DFT results

r2SCAN predicts that SiS2 (C2221) has a min. optical phonon freq. at Γ (imag. as negative) of -44.68 cm^-1, an average high-frequency dielectric constant of 4.827 and an orientationally averaged refractive index in the long-wavelength limit of 2.197. PET-OMat-S (machine-learned potential) gives SnGeC (P3m1) a min. optical phonon freq. at Γ (imag. as negative) of -291.8 cm^-1. PBEsol predicts that Pt5Pd (Cmmm) (+1.5% shear strain between [001] and [100]) has a min. optical phonon freq. at Γ (imag. as negative) of 106.1 cm^-1. PBEsol predicts that Ga2NAs (P3m1) has a min. optical phonon freq. at Γ (imag. as negative) of 46.03 cm^-1. LDA gives ordered In0.5Ga0.5S (P21/m) (biaxially strained by +2.4% in the (010) plane) a min. optical phonon freq. at Γ (imag. as negative) of 35.74 cm^-1. EAM (force field) gives Ni3CuAl2 (P3m1) (remark: doubtful: it relaxed to a cell whose proportions differ from the given one's by over 8%) a min. optical phonon freq. at Γ (imag. as negative) of 50.58 cm^-1. MACE-MPA-0 (machine-learned potential) gives RhFe2Ta (I4/mmm) (same cell size and shape as CrFe2Rh) a min. optical phonon freq. at Γ (imag. as negative) of 136.3 cm^-1. GAM predicts that SrO2 (Cmcm) (-1% uniaxial strain along [100]) has a min. optical phonon freq. at Γ (imag. as negative) of 74.70 cm^-1, an average high-frequency dielectric constant of 2.779 and an orientationally averaged refractive index in the long-wavelength limit of 1.667. r2SCAN gives PbTl2GeBr6 (R3) a min. optical phonon freq. at Γ (imag. as negative) of 28.31 cm^-1, an average high-frequency dielectric constant of 4.634 and an orientationally averaged refractive index in the long-wavelength limit of 2.153. PBEsol gives ordered In0.8Ga0.2Sb (Imm2) (biaxially strained by +2.4% in the (001) plane) a min. optical phonon freq. at Γ (imag. as negative) of 36.75 cm^-1. PBEsol+D3(BJ)-ATM predicts that GaIrHfMg (F-43m) has a min. optical phonon freq. at Γ (imag. as negative) of 147.1 cm^-1 and a birefringence (ne − no) of 0.000. rev-vdW-DF2 gives BiIn (P4/nmm) (biaxially strained by +2.4% in the (001) plane) a min. optical phonon freq. at Γ (imag. as negative) of 37.11 cm^-1. r2SCAN predicts that WNi6Sn (P4/mmm) has a min. optical phonon freq. at Γ (imag. as negative) of 108.8 cm^-1. HSE06 predicts that B2 AlCo (Pm-3m) (+4.5% [001]/[110] shear strain) has a min. optical phonon freq. at Γ (imag. as negative) of 308.5 cm^-1. GFN1-xTB (tight binding) predicts that InGa3P3As (Amm2) (+0.5% uniaxial strain along [001]) has a min. optical phonon freq. at Γ (imag. as negative) of 49.29 cm^-1. r2SCAN gives AlGaSrS4 (P4/nbm) a min. optical phonon freq. at Γ (imag. as negative) of 58.72 cm^-1, an average κL at room temperature of 3.976 W/m-K, a lattice thermal conductivity perpendicular to the c axis at room temperature of 2.212 W/m-K, a lattice contribution to the c-axis thermal conductivity at room temperature of 7.505 W/m-K and an average κL at room temperature (isotopically pure) of 4.008 W/m-K. PBEsol predicts that SnHg4S4Te (R3m) has a min. optical phonon freq. at Γ (imag. as negative) of 22.03 cm^-1. PBEsol gives HfZr3Cu2 (P4mm) a min. optical phonon freq. at Γ (imag. as negative) of 71.94 cm^-1, a 300 K lattice-scattering resistivity in the basal plane of 28.05 μΩ·cm, a c-axis resistivity due to electron-phonon scattering at room temperature of 37.24 μΩ·cm, an EPC constant λ of 0.402 and an electron mean free path (EMFP) at room temperature of 6.079 nm. PBEsol gives TaLi3O4 (I-42m) (same cell size and shape as Li3VO4) a min. optical phonon freq. at Γ (imag. as negative) of 243.4 cm^-1, an average high-frequency dielectric constant of 3.249, an orientationally averaged refractive index in the long-wavelength limit of 1.802 and a birefringence (ne − no) of -0.014. PET-MAD-S 1.6+D3(BJ) (machine-learned potential) gives HgCd2Mg2SeTe4 (Cm) (biaxially strained by -3% in the (010) plane) a min. optical phonon freq. at Γ (imag. as negative) of 22.16 cm^-1. PBEsol gives Al4AgNi (P4/mmm) a min. optical phonon freq. at Γ (imag. as negative) of 136.1 cm^-1. HSE06 predicts that Al3PtNb2 (P63/mmc) has a min. optical phonon freq. at Γ (imag. as negative) of 85.87 cm^-1. r2SCAN predicts that AlGa3PAs3 (Amm2) (biaxially strained by -0.75% in the (001) plane) has a min. optical phonon freq. at Γ (imag. as negative) of 64.14 cm^-1. HSE06 gives Co2BaC2 (I4/mmm) a min. optical phonon freq. at Γ (imag. as negative) of 86.04 cm^-1.